DFT results

P-type transport in Ba5Bi2O2 (space group No. 123) was studied in r2SCAN + spin-orbit coupling (remark: The undoped crystal's own electrons and holes change the coefficient by 10 μV/K or more up to 10¹⁸ per cm³ at 300 K, up to 10¹⁹ at 600 K and up to 10¹⁹ at 900 K, and the second set's often at heavier doping and lower temperature too. Those values hang on the gap, and on giving electrons and holes the same relaxation time. r2SCAN usually makes a gap too narrow. HSE06 gives these bands a gap of 0.16 eV), where its Seebeck coefficient at 900 K and a carrier concentration of 1e+18 cm⁻³ equals 21 μV/K, its Seebeck coefficient at 900 K and a carrier concentration of 1e+19 cm⁻³ equals 72 μV/K and its Seebeck coefficient at 900 K and a carrier concentration of 1e+20 cm⁻³ equals 131 μV/K.